Computed values

Formula, Symmetry, System, Functional, Result
Pb7SnTe8 (lead tin telluride), Fm-3m, (100) surface, r²SCAN+rVV10, electron affinity (semilocal DFT) 3.64 eV; semi-local DFT ionization potential (IP) 4.23 eV
Fe2Ni3 intermetallic, I4/mmm, -, r2SCAN, volume 11 Å^3/atom
Cu2MgTe2, P-3m1, no spin, r²SCAN+rVV10, E_form -0.3 eV atom⁻¹
Ruddlesden–Popper Sn2Ba3O7, -, -, r2SCAN, volume 15 Å^3/atom